At the r2SCAN shifted to the HSE06 gap level, Na6RhF12 in P-1 shows a refractive index at a wavelength of 589 nm of 1.18.